Calculated properties

[DFT (r2SCAN)] LaYRh4Sn2 (P-6m2): width of the photon-energy range with hyperbolic dispersion = 0.00 eV, ⟨ε_2^inter⟩ (800–2500 nm) = 36